Computed values

LDA run on Sn2SiC (P3m1) finished: frequency of the lowest Γ-point optical mode (negative values denote imaginary frequencies) = 61.45 1/cm
r2SCAN run on Au4Ga3 (I4/mmm), on the lattice of Au4Al3 finished: average nearest-neighbor distance = 2.643 Å, mean distance d_avg of the 10 nearest atoms from the Ga site = 2.785 Å
MS-PBEl run on NbSi2 (niobium disilicide) (Cmcm) finished: density of states within about 0.2 eV of the Fermi energy = 0.397 states/eV per atom
rVV10 run on WMo2STe3Se2 (Cm), +3% biaxial strain in the (001) plane finished: elastic strain energy = 20.43 meV atom⁻¹, mean biaxial stress (tension positive) = 4.400 GPa
PBEsol run on GaInSSe (R3m) finished: density ρ = 5.772 g cm⁻³, average nearest-neighbor distance = 2.666 Å, unit cell dimension a = 3.676 Å, lattice parameter c = 21.80 Å, mean distance d_avg of the 6 nearest atoms from the Ga site = 2.548 Å
r²SCAN+rVV10 run on TiPtGe (P-6m2) finished: atomic volume = 15.2 Å³/atom
LDA run on cubic calcium tin oxide finished: frequency of the lowest Γ-point optical mode (negative values denote imaginary frequencies) = -152.4 1/cm, average ε∞ = 4.122, n∞ (orientational average) = 2.030, optical birefringence (extraordinary minus ordinary) = 0.000
PBE0-1/3 run on VIrGe (F-43m) finished: calculated smallest valence-to-conduction band gap at the same k-point = 2.993 eV